Calculated properties

crystal & case & functional & remark & work of adhesion (between the lower W and the Ti) [J/m²] & work of adhesion W$_{ad}$ at the Ti/upper Ru interface [J/m2] \\
\hline
the bcc W(110) / 4 atomic planes of hcp Ti(0001) / hcp Ru(0001) junction & listed from the bottom up, matched at 10:9:12 surface cells, strained by up to 3.8%, each crystal's close-packed rows turned from the last one's by 0° then 29° & r²SCAN & this method missed its lab check; an idealized interface & 5.00 & 4.91 \\